CsBiTe2 (R-3m) | LDA (remark: without LO-TO splitting) | highest zone-center phonon 134 cm⁻¹